Simulation summary

With r²SCAN+rVV10, we obtain for interstitial N in Al2SbAs in P-4m2 (an ordered alloy) a nearest-neighbour N–Al distance, charge state +1 of 1.81 Å, a nearest-neighbour N–Al distance, charge state 0 of 1.81 Å, a nearest-neighbour N–Al distance, charge state -2 of 1.89 Å and a nearest-neighbour N–Al distance, charge state -3 of 1.92 Å. Calculations on a Zn atom (bonded to 4 O; 3.75 Å from the defect) at interstitial H (charge +1; as a hydroxyl; nearest metals Zn at 2.3 Å, Zn at 2.5 Å, Zn at 2.5 Å, Zn at 2.6 Å and Ga at 2.8 Å) in amorphous mixed oxide of indium, gallium and zinc in the atomic proportions 2:1:3 with r2SCAN (remark: such values missed their lab check; a learned potential made the glass) yield a QCC C_Q for Zn-67 of -18.3 MHz and an electric-field-gradient (EFG) asymmetry η of 0.61. With PBEsol ΔSCF on r²SCAN+rVV10 geometries, we obtain for a surface Ru atom (bonded to 6 Al and 4 Ru, and to 2 C and Co of the adsorbate; 0.2 Å above the adsorbate-free surface's top heavy atom; one of 2 alike) beside intact adsorbed CoCp2 on clean RuAl(110) slab (surface concentration Γ = 1.00 nm⁻²) (remark: its lab check passed, but had no case like this; partly dissociated, with a bond stretched by over 18%; may be in another magnetic state; at best metastable, as a reacted form is lower) a binding energy offset of the ruthenium 3d5/2 photoemission peak from the substrate's own peak of 0.35 eV. Calculations on a beryllium atom occupying an aluminum lattice site neighboring a nitrogen monovacancy in AlN (aluminum nitride) (charge -1, spin 1/2, about Cs symmetry, nucleus: Al with 3 N at 1.90 to 1.91 Å, with the most spin) with PBEsol on HSE06 geometries yield a ²⁷Al quadrupolar coupling constant of -1.30 MHz and an atomic spin population (Voronoi partitioning) of 0.237 electrons. Calculations on the gas-phase protolysis Ru(EtCp)(dmpd) + HI → Ru(dmpd)I + EtCpH (EtCpH: 1-ethylcyclopentadiene, dmpd: 2,4-dimethylpentadienyl) with ωB97M-V//ωB97X-D3(BJ) (remark: a structure keeps a stray imaginary mode) yield a quantum tunnelling correction factor at 100 °C from the Eckart model for the highest transition state of 1, a quantum tunnelling correction factor at 200 °C from the Eckart model for the highest transition state of 1, a quantum tunnelling correction factor at 300 °C from the Eckart model for the highest transition state of 1 and a quantum tunnelling correction factor at 400 °C from the Eckart model for the highest transition state of 1. Calculations on a Br atom (bonded to Si, and to Ir of the surface; one of 3 alike) of intact adsorbed SiBr4 on Ir(111) with a quarter monolayer of O adsorbed at fcc hollows in a (2×2) pattern (surface concentration Γ = 0.98 nm⁻²) with RPBE ΔSCF on r²SCAN+rVV10 geometries (remark: not checked against measurements; at best metastable, as a reacted form is lower) yield a Br 3d5/2 binding energy shift relative to Br bonded to Si in gas-phase SiBr4 (work function of the adsorbate-free surface added) of -2.22 eV. Calculations on Be on Ga's site next to Te on As's site in CuAu-I ordered InGaAs2 in P-4m2 (an ordered alloy, in its lowest form at each charge) with HSE06 (remark: not checked against measurements) yield a minimum principal component of the elastic dipole tensor for q = 0 (positive = expansive) of -1.4 eV, an intermediate eigenvalue of the elastic dipole tensor in charge state 0 (positive for lattice expansion) of -0.4 eV and a largest principal value of the elastic dipole tensor in charge state 0 (positive for lattice expansion) of 0.4 eV. Calculations on interstitial oxygen near the interface between amorphous HfO2 and the underlying amorphous SiO2 (on the a-HfO2 side, 5.3 Å from interface 1, bonds: 2 O at charge +2, 3 Hf at charge -2, Fermi level at the valence band maximum of a-HfO2, chemical potential from O2 molecules) with HISS (remark: one site in one model; the defect moves or rebonds away from this site; not checked against measurements) yield a defect formation energy in charge state -2 of 5.71 eV. Calculations on a substitutional gallium impurity neighboring a substitutional sulfur impurity in Si (silicon) (most favourable atomic arrangement for each defect charge) with HSE06 yield a lowest diagonal component of the elastic dipole tensor in its principal axes, for charge state +1 and a Fermi level at the valence band edge (positive if it swells the crystal) of 1.5 eV, a middle principal elastic dipole moment at charge +1, Fermi level at VBM (sign convention: positive expands the crystal) of 1.5 eV and a maximum eigenvalue of the elastic dipole tensor P_ij for q = +1 and E_F = E_VBM (positive = expansive) of 2.4 eV. Calculations on a nickel atom occupying a zinc lattice site in ZnO (zinc(II) oxide) (spin-polarized, total moment 3 μB at charge state +1 and 2 μB at charge state 0) with HSE06 yield a configuration-coordinate difference ΔQ between the q = +1 and q = 0 equilibrium geometries of 1.55 amu^½ Å and a max. atomic displacement, +1/0 of 0.18 Å. With PBEsol, we obtain for interstitial H next to a vacancy of Ti in Al3Ti in I4/mmm (D022 structure) (remark: not checked against measurements) a relative formation energy of H (most stable site = 0) under extreme Al-rich conditions, at which a native defect forms at no energy cost of 0.59 eV, a relative formation energy of H (most stable site = 0) under extreme Ti-rich conditions, at which a native defect forms at no energy cost of 2.46 eV and a formation energy relative to the most stable H site, at the midpoint of the chemical potential range of 1.52 eV. With r²SCAN on HSE06 geometries, we obtain for Ge on La's site next to a vacancy of La in hexagonal La2O3 in P-3m1 (charge -1, spin 1/2, about C1 symmetry, nucleus: O with 5 La at 2.59 to 2.88 Å and 3 O at 2.66 to 2.97 Å, with the most spin) (remark: this charge is never the stable one) an electric quadrupole interaction constant eQV_zz/h of O-17 of -13.4 MHz and an atomic spin population (Voronoi partitioning) of 0.769 electrons. With HSE06, we obtain for an O interstitial near the HfO2/GaN(0001) interface (5.4 Å into the GaN from interface 2, the N face, (000-1), of GaN against HfO2, bonded to 4 Ga at charge +2, bonded to 2 Ga + 1 N at charge 0) (remark: one site in one model; includes a wider rearrangement of the stack; the defect moves or rebonds away from this site; this method missed its lab check) a U_eff = E(q+1) + E(q−1) − 2E(q) at q = +1 of -0.20 eV. Calculations on a nitrogen atom occupying an oxygen lattice site neighboring a magnesium monovacancy in MgO (magnesia) (charge 0, spin 1/2, about Cs symmetry, nucleus: O with 6 Mg at 1.96 to 2.16 Å, 3.24 Å from the atom with the most spin) with HSE06 (remark: this charge is never the stable one) yield a p contribution to the site's PAW-sphere spin magnetisation of 0.009 electrons. Calculations on an O atom (bonded to 1 In and 2 Ga; to 2 In and 1 Ga without the defect; 2.46 Å from the defect) at an O vacancy with one H 3.7 Å away (charge -1; as H on metal; the missing O was bonded to 2 In and 1 Ga; the metals nearest to the vacant site are In at 2.0 Å, In at 2.0 Å, In at 3.4 Å, In at 3.4 Å and In at 3.5 Å) in amorphous In-Ga oxide (In:Ga = 3:1) with r2SCAN (remark: not checked against measurements; a learned potential made the glass; metals trap two of the electrons, and in HSE06 such forms are almost never as stable as charge +1; without the cell's charged background, about 0.2 eV higher per unit of positive charge; with the core hole its sign may differ) yield a ΔE_B(O 1s, initial state) with respect to the pristine-film O average of -0.41 eV and an O 1s BE shift (initial state only, same atom, defective minus pristine) of -0.66 eV. Calculations on an interstitial chromium atom in fluorite calcium fluoride with DD-RSH-CAM (remark: a lower state may be missing; less sure for a partly filled d or f shell; the host's gap may be too wide; this method missed its lab check) yield a (-1/-3) transition level above the valence band of 11.96 eV, a (-1/-3) transition level below the conduction band of 1.39 eV, a (-3/-4) transition level above the valence band of 12.41 eV and a (-3/-4) transition level below the conduction band of 0.93 eV. Calculations on an interstitial ruthenium atom in cubic Zn4SeS3 in P-43m (atomically ordered alloy) with HSE06 (remark: a lower state may be missing; this method missed its lab check) yield a highest stable defect charge state of 2 e and a lowest value of q among the stable charge states of 0.00 e. Calculations on the aqueous [TiF5(H2O)]⁻/[TiF5(H2O)]²⁻ couple with r²SCAN-D4/SMD//B3LYP-D4 with no outer waters and a literature proton hydration energy (remark: the same calculation in ωB97M-V/SMD missed its lab check; the method's mean absolute error on like measurements is 0.26 V) yield a standard potential E° vs. SHE of -1.79 V. With rev-vdW-DF2//r²SCAN+rVV10, we obtain for the reaction Hf* + 4 F* + 4 C2H6(g) → Hf vacancy + Hf(C2H5)4(g) + 4 HF(g) at a top Hf atom (originally bonded to 6 F) on amorphous HfOF2 model (1.39 nm² supercell) (remark: r2SCAN+rVV10 missed its lab check on which materials etch; one site of one small amorphous model) an overall reaction energy, normalized per atom removed of 12.15 eV. Calculations on the etch step (*GeH)(*Si)2Si(OH) + HF(g) + H2O(g) → (*GeH)(*Si)SiF(OH) + *SiH + H2O(g) (HF breaking the Si-Si back bond, with H2O as the proton's relay) on Si0.5Ge0.5(100) with Si–OH and Ge–H on every dimer, alternating between the two sides of the row (Si site, nearest neighbors before the step: O 1.66 Å, Si 2.35 Å, Si 2.36 Å, Ge 2.47 Å, bond broken: 2.35 Å, cell area: 1.22 nm²) with HSE06-D3(BJ)//r²SCAN+rVV10 (remark: not checked against measurements; one random arrangement of the alloy; other bonds change too) yield a ΔE (separated reactants → separated products) of -0.60 eV and a reaction energy from separated reactants to adsorbed products of -1.03 eV. Calculations on one Kr atom in organosilicate glass (SiCOH) with CH3/Si = 1 (Si22C22O33H66 model) (at the transition state in the bottleneck of one simulation cell, centered 1.96 Å from the nearest atom of the unperturbed glass, shortest contact Kr···H 2.66 Å) with r²SCAN+rVV10 (remark: the glass is a bond-switching model) yield a net Bader charge of the krypton atom of 0.01 e, a largest shift in position of a host atom of 1.61 Å and an E_strain (glass) of 0.50 eV. With ωB97M(2) with measured sublimation enthalpies, we obtain for the reaction Ru(CH2CHCHCH2)(PhEt)(g) + 13 O2(g) → Ru(s) + 12 CO2(g) + 6 H2(g) + 2 H2O(g) (PhEt: ethylbenzene) (remark: the same calculation in ωB97M-V missed its lab check) a change in enthalpy on reaction, ΔH, at 298 K of -54.62 eV. Calculations on a fluorine atom occupying an oxygen lattice site neighboring a hafnium atom occupying a germanium lattice site in quartz-type germanium oxide (charge 0, spin 1/2, about C1 symmetry, nucleus: Hf with 3 O at 1.90 to 1.93 Å and 1 F at 1.97 Å, part of the defect, 3.17 Å from the atom with the most spin) with DD-PBE0 on HSE06 geometries (remark: this charge is never the stable one; the isotropic part lacks core polarization) yield an isotropic component of the ¹⁷⁷Hf hyperfine tensor of 43.9 MHz and a ¹⁷⁷Hf anisotropic hyperfine parameter b (A∥ = a + 2b) of 5.02 MHz. Calculations on a Ga atom (bonded to 4 O; 3.08 Å from the defect) at interstitial H (charge +1; as a hydroxyl; nearest metals Zn at 2.3 Å, Ga at 2.6 Å, In at 2.6 Å, In at 2.7 Å and Ga at 2.9 Å) in amorphous mixed oxide of indium, gallium and zinc in the atomic proportions 2:3:1 with LAK on r²SCAN geometries (remark: such values missed their lab check; a learned potential made the glass) yield a NQCC C_Q for Ga-71 of 17.0 MHz.